First-principles data

PET-OMat-S (machine-learned potential) predicts that the calcium tin telluride CaSn$_2$Te$_3$ (space group Immm, no. 71) has a Voigt–Reuss–Hill shear modulus of 21.37 GPa, an isotropic Young's modulus in the Voigt–Reuss–Hill (VRH) scheme of 54.10 GPa, a Poisson's ratio (Hill) of 0.266, a longitudinal sound velocity v$_l$ (polycrystalline) of 3.488 km s⁻¹, a transverse acoustic velocity v$_T$ in polycrystalline form of 1.970 km s⁻¹ and an elastic-constant Debye temperature T$_D$ of 203.0 K.
PET-OMAD-S (machine-learned potential) gives NaCl-type calcium monotelluride a Voigt–Reuss–Hill shear modulus of 25.65 GPa, an isotropic Young's modulus in the Voigt–Reuss–Hill (VRH) scheme of 63.93 GPa, a stiffness matrix element C11 of 95.42 GPa, a stiffness matrix element C12 of 15.30 GPa, a stiffness matrix element C44 of 18.88 GPa and a maximum zone-centre phonon frequency ω$_{max}$ of the modelled cell of 176.1 cm-1.
PET-OMAD-S (machine-learned potential) gives the scandium hafnium phosphide ScHfP$_2$ (space group R$\bar{3}$m, no. 166) a Voigt–Reuss–Hill shear modulus of 70.06 GPa, an isotropic Young's modulus in the Voigt–Reuss–Hill (VRH) scheme of 177.4 GPa, a stiffness matrix element C11 of 215.0 GPa, a stiffness matrix element C12 of 65.16 GPa, a stiffness matrix element C13 of 97.66 GPa and a stiffness matrix element C33 of 185.8 GPa.
SevenNet-l3i5 (machine-learned potential) predicts that the Mg-Ni-Ga compound MgNi$_2$Ga (space group P4/mmm, no. 123) has a Voigt–Reuss–Hill shear modulus of 38.62 GPa, an isotropic Young's modulus in the Voigt–Reuss–Hill (VRH) scheme of 103.8 GPa, a stiffness matrix element C11 of 144.6 GPa, a stiffness matrix element C12 of 108.6 GPa, a stiffness matrix element C13 of 95.80 GPa and a stiffness matrix element C33 of 118.3 GPa.
MACE-MPA-0 (machine-learned potential) predicts that the Zn-Rh-Pt compound ZnRh$_2$Pt (space group I4/mmm, no. 139) has a Voigt–Reuss–Hill shear modulus of 81.57 GPa, an isotropic Young's modulus in the Voigt–Reuss–Hill (VRH) scheme of 217.2 GPa, a stiffness matrix element C11 of 275.3 GPa, a stiffness matrix element C12 of 177.3 GPa, a stiffness matrix element C13 of 182.4 GPa and a stiffness matrix element C33 of 302.4 GPa.
MACE-MPA-0 (machine-learned potential) predicts that the Mo-Zn compound MoZn$_5$ (space group Cmmm, no. 65) has a Voigt–Reuss–Hill shear modulus of 49.35 GPa, an isotropic Young's modulus in the Voigt–Reuss–Hill (VRH) scheme of 131.0 GPa, a Poisson's ratio (Hill) of 0.328, a longitudinal sound velocity v$_l$ (polycrystalline) of 4.866 km s⁻¹, a transverse acoustic velocity v$_T$ in polycrystalline form of 2.464 km s⁻¹ and an elastic-constant Debye temperature T$_D$ of 338.0 K.
PBEsol gives the yttrium indium gallium nitride YIn$_6$GaN$_8$ (space group P3m1, no. 156) a Voigt–Reuss–Hill shear modulus of 48.48 GPa, an isotropic Young's modulus in the Voigt–Reuss–Hill (VRH) scheme of 129.9 GPa, a stiffness matrix element C11 of 210.4 GPa, a stiffness matrix element C12 of 102.6 GPa and a stiffness matrix element C13 of 91.67 GPa.
PET-OMat-S (machine-learned potential) predicts that the Ni-Pt-Au compound Ni$_2$PtAu$_9$ (space group C2/m, no. 12) has a Voigt–Reuss–Hill shear modulus of 19.82 GPa, an isotropic Young's modulus in the Voigt–Reuss–Hill (VRH) scheme of 56.92 GPa, a maximum zone-centre phonon frequency ω$_{max}$ of the modelled cell of 193.4 cm-1, an E$_{mix}$ (ref. PtAu$_3$ and NiAu$_3$, both R$\bar{3}$m) of -1.430 meV atom⁻¹, a Poisson's ratio (Hill) of 0.436 and a longitudinal sound velocity v$_l$ (polycrystalline) of 3.172 km s⁻¹.